| Compound | Space group | Case | Method | Remark | Result | expt. |
|---|---|---|---|---|---|---|
| C8H8O2Te2 | P-1 | at 6 GPa | r²SCAN+D3(BJ)-ATM+SOC | - | electronic DOS in a window of about ±0.4 eV centered on the Fermi energy 0.081 states/eV per atom | - |
| trigonal VSiC$_{2}$ | P3m1, no. 156 | -1% uniaxial strain along [11-20] | OFR2 | - | electronic DOS in a window of about ±0.4 eV centered on the Fermi energy 0.362 states/eV per atom | - |
| Pd2B | Pnnm | at 4 GPa | DFT (r2SCAN) | - | electronic DOS in a window of about ±0.4 eV centered on the Fermi energy 0.249 states/eV per atom | - |
| monoclinic ScNb$_{2}$O$_{6}$ | P2$_{1}$, no. 4 | - | hybrid DFT (HSE06) | - | electronic DOS in a window of about ±0.4 eV centered on the Fermi energy 0.216 states/eV per atom | - |
| VSn3S3Se5 | Pm | - | DFT (LDA) | - | electronic DOS in a window of about ±0.4 eV centered on the Fermi energy 0.388 states/eV per atom; DOS spin polarization near E$_{F}$ 16.68 %; highest spin moment of any atom 0.338 μB | - |
| tetragonal CrPt$_{2}$Cd | P4/mmm, no. 123 | - | AM05 | - | electronic DOS in a window of about ±0.4 eV centered on the Fermi energy 0.779 states/eV per atom; highest spin moment of any atom 2.346 μB | - |
| monoclinic Mn$_{5}$Ge$_{2}$ | C2/c, no. 15 | - | BLYP | - | electronic DOS in a window of about ±0.4 eV centered on the Fermi energy 1.100 states/eV per atom; DOS spin polarization near E$_{F}$ -18.65 %; highest spin moment of any atom 3.211 μB | Mn5Ge2 (κ): ordered moment = 2.02 μB (for Mn, second Mn sublattice) |
| orthorhombic PbNb$_{6}$S$_{16}$ | Amm2, no. 38 | at 4 GPa | SCAN+rVV10 | - | electronic DOS in a window of about ±0.4 eV centered on the Fermi energy 0.243 states/eV per atom | - |
| NiGa3 | P42/mnm | - | DFT (r2SCAN) | - | electronic DOS in a window of about ±0.4 eV centered on the Fermi energy 0.403 states/eV per atom | - |
| cubic yttrium dodecaboride (YB$_{12}$) | Fm-3m, no. 225 | - | hybrid DFT (HSE06) | - | electronic DOS in a window of about ±0.4 eV centered on the Fermi energy 0.066 states/eV per atom | - |
| Mg2Y2Rh4SnSi3 | C2/m | P-1 order with 46% unlike pairs | r²SCAN+SOC | - | electronic DOS in a window of about ±0.4 eV centered on the Fermi energy 0.426 states/eV per atom | - |
| tetragonal Ba$_{4}$Zn$_{6}$TlInSn$_{8}$ | I-42m, no. 121 | - | DFT (r2SCAN) | doubtful | electronic DOS in a window of about ±0.4 eV centered on the Fermi energy 0.227 states/eV per atom | - |
| PbHgTe2 | C2/m | -2.4% biaxial strain in the (010) plane | OFR2 | - | electronic DOS in a window of about ±0.4 eV centered on the Fermi energy 0.335 states/eV per atom | - |
| tetragonal Rb$_{2}$CoF$_{4}$ | I4/mmm, no. 139 | no spin | rMS-RPBEl | - | electronic DOS in a window of about ±0.4 eV centered on the Fermi energy 0.301 states/eV per atom | - |
| IrSbTe | P21/c | - | vdW-DF2 | - | electronic DOS in a window of about ±0.4 eV centered on the Fermi energy 0.086 states/eV per atom | - |
| trigonal Cd$_{5}$NiO$_{6}$ | P31m, no. 157 | - | DFT-PBEsol | - | electronic DOS in a window of about ±0.4 eV centered on the Fermi energy 0.255 states/eV per atom; DOS spin polarization near E$_{F}$ -83.44 %; highest spin moment of any atom 1.536 μB | - |
| tetragonal NbSi$_{5}$C$_{6}$ | P-4m2, no. 115 | - | SCAN | - | electronic DOS in a window of about ±0.4 eV centered on the Fermi energy 0.241 states/eV per atom | - |
| rhombohedral In$_{6}$GaN$_{2}$Sb$_{5}$ | R3m, no. 160 | - | DFT-PBEsol | - | electronic DOS in a window of about ±0.4 eV centered on the Fermi energy 0.183 states/eV per atom | - |
| TaNb2WCo8 | P3m1 | - | AM05 | - | electronic DOS in a window of about ±0.4 eV centered on the Fermi energy 1.514 states/eV per atom | - |
| monoclinic Ti$_{2}$V$_{6}$SiGe$_{3}$ | C2, no. 5 | - | DFT (r2SCAN) | - | electronic DOS in a window of about ±0.4 eV centered on the Fermi energy 0.817 states/eV per atom | - |
| Cr5NiS8 | P2/m | - | OFR2 | - | electronic DOS in a window of about ±0.4 eV centered on the Fermi energy 0.381 states/eV per atom; DOS spin polarization near E$_{F}$ 22.00 %; highest spin moment of any atom 3.170 μB | - |
| Fe5PtPdNi | Immm | - | GAM | - | electronic DOS in a window of about ±0.4 eV centered on the Fermi energy 0.868 states/eV per atom; DOS spin polarization near E$_{F}$ -68.61 %; highest spin moment of any atom 2.931 μB | - |
| monoclinic Mn$_{2}$Fe$_{2}$PdNi$_{3}$ | C2/m, no. 12 | - | DFT (r2SCAN) | - | electronic DOS in a window of about ±0.4 eV centered on the Fermi energy 0.626 states/eV per atom; highest spin moment of any atom 3.844 μB | - |
| Zr2CrWTa4C8 | P-1 | +3% biaxial strain in the (001) plane | vdW-DF-C09 | - | electronic DOS in a window of about ±0.4 eV centered on the Fermi energy 0.370 states/eV per atom; DOS spin polarization near E$_{F}$ 4.57 %; highest spin moment of any atom 2.117 μB | - |